{"formula": "cubic Sr2AgSn", "sg": "Fm-3m, No. 225", "xc": "r²SCAN", "interband ε2 (0.5 eV)": 22, "interband ε2 (0.75 eV)": 20, "interband ε2 (1 eV)": 8.0, "interband ε2 (1.25 eV)": 8.9, "interband ε2 (1.5 eV)": 13, "interband ε2 (2 eV)": 13}
{"formula": "trigonal NaNiFeF6", "sg": "P-31c, No. 163", "xc": "r2SCAN+U", "gap slope with pressure [meV/GPa]": -8.2, "theoretical gap slope with log volume [eV]": 0.34, "theoretical least direct gap slope with log volume [eV]": 0.29, "log moment slope with log volume": 0.00, "hydrostatic bulk modulus [GPa]": 41.5}
{"formula": "Ba3LaRh2O9", "sg": "P-3m1", "xc": "r²SCAN", "volume [Å³/atom]": 14.7}
{"formula": "trigonal YMgPd2Ga2", "sg": "P-3m1, No. 164", "xc": "r²SCAN", "reflectance (450 nm) [%]": 36, "reflectance (550 nm) [%]": 64, "reflectance (633 nm) [%]": 77, "reflectance (650 nm) [%]": 77}
{"formula": "orthorhombic Ag7S2BrCl2", "sg": "Imm2, No. 44", "xc": "r²SCAN", "electron density of states mass [m_e]": 0.29, "effective density of conduction states at 300 K [per cm³]": 3.9e+18, "distance to the next conduction band [eV]": 1.07, "hole mass [m_e]": 1.5, "hole density of states mass [m_e]": 3.9, "effective density of valence states at 300 K [per cm³]": 1.9e+20}
{"formula": "trigonal TlAgZrF6", "sg": "P312, No. 149", "xc": "r2SCAN with spin–orbit coupling", "valence spin splitting [meV]": 49, "conduction spin splitting [meV]": 0.00, "conduction spin splitting coefficient α [eV Å]": 0.07}
{"formula": "monoclinic Ba3Mg4Ag2", "sg": "C2/m, No. 12", "xc": "r²SCAN", "formation energy [eV/atom]": -0.09}
{"formula": "orthorhombic MgSnF4", "sg": "Cmc21, No. 36", "xc": "r²SCAN", "shear modulus [GPa]": 27.1, "Young's modulus [GPa]": 67.5, "Poisson ratio": 0.24, "density [g/cm³]": 4.35, "hydrostatic bulk modulus [GPa]": 42.5, "universal anisotropy index": 0.32}